* CoMnPt2O6 (space group Cmmm): r²SCAN net magnetization 0.4 Bohr magnetons per atom